bare Cu(111) slab, surface Cu atom (bonded to 9 Cu, and to O of the adsorbate; 0.1 Å above the adsorbate-free surface's top heavy atom; one of 2 alike) beside reacted WO2Cl2 (split into ClO2W (on Cu) and Cl (on Cu)), coverage 1.14 per nm²
functional: PBEsol ΔSCF on r²SCAN+rVV10 geometries
remark: its lab check passed, but had no case like this; other products may be lower
Cu 2p3/2 core-level binding energy relative to EF (calibrated against one experimental peak): 932.66 eV
XPS chemical shift of Cu 2p3/2 from the substrate component: -0.15 eV